formula	symmetry	system	method	result
NbW	Fd-3m	-	PBEsol+DMFT	largest lasting moment of a d shell in the paramagnet 0.062 μB; largest instantaneous moment of a d shell 1.711 μB; mass enhancement of the quasiparticles 1.052
Ti6CoSe2	P-62m	(10-10) surface, 5.9 Å film	PBEsol+DMFT	largest lasting moment of a d shell in the paramagnet 0.468 μB; largest instantaneous moment of a d shell 1.715 μB; mass enhancement of the quasiparticles 1.394
MnAu5Cu	No. 123	neutral copper vacancy, 28-atom host supercell	PBEsol+DMFT	largest lasting moment of a d shell in the paramagnet 4.063 μB; largest instantaneous moment of a d shell 4.129 μB
Mg2Co3Ga	No. 166	neutral cobalt vacancy, 24-atom host supercell	PBEsol+DMFT	largest lasting moment of a d shell in the paramagnet 0.857 μB; largest instantaneous moment of a d shell 1.549 μB